| crystal | space group | method | remark | relative total energy (R-3m phase taken as zero) [meV per atom] |
|---|---|---|---|---|
| CuPt-ordered In0.5Ga0.5Sb | - | r²SCAN | - | -228.7 |
| HfSTe | P21/m | optB88-vdW | doubtful: it includes the strain energy of another functional's geometry | -9.50 |